DFT results

HSE06 run on Ag2ZnSiTe4 (I-4), (112) face, Te-terminated, with Ag2ZnSi beneath, from the bulk band edges finished: EA = 4.67 eV